First-principles data

| Formula | Space group | Case | Functional | Result |
|---|---|---|---|---|
| BaSrH3I | C2/m | - | GLLB-SC | calculated minimum direct band gap 4.652 eV |
| Al₃P₂As | Imm2 | (001) in-plane biaxial strain of +1.6% | DD-r2SCANH | calculated minimum direct band gap 2.535 eV |
| thortveitite-type In₂Si₂O₇ | - | uniaxial [001] strain of -1% | DD-PBE0 | calculated minimum direct band gap 6.190 eV |
| AlAuO₂ | P6₃/mmc | at the lattice parameters of AuRhO₂ | HSE12s | calculated minimum direct band gap 3.417 eV |
| ordered Mg₀.₅Zn₀.₅Te | P-4m2 | (100) in-plane biaxial strain of +1% | TASK | calculated minimum direct band gap 2.896 eV |
| Al₄In₂P₃As₃ | P3m1 | - | HSE06 | calculated minimum direct band gap 2.283 eV |
| Ga₃BP₄ | R3m | - | HSE06 | calculated minimum direct band gap 1.571 eV |
| H6O2ICl | R3m | - | r2SCAN+D3(BJ) | calculated minimum direct band gap 5.130 eV |
| Be2SSe | P-4m2 | +2% biaxial strain in the (100) plane | AM05 | calculated minimum direct band gap 2.651 eV |
| Zn2AsBr | P-4m2 | on the lattice of Zn2PBr | TASK | calculated minimum direct band gap 2.682 eV |
| NaRb₂P | P6₃/mmc | (0001) in-plane biaxial strain of -0.75% | HSE06 | calculated minimum direct band gap 0.834 eV; E_strain 0.400 meV atom⁻¹; half-trace of the in-plane stress tensor (compression negative) -0.253 GPa |
| AgGaCl3Br | P1 | - | GW (G0W0@HSE06) | calculated minimum direct band gap 6.132 eV |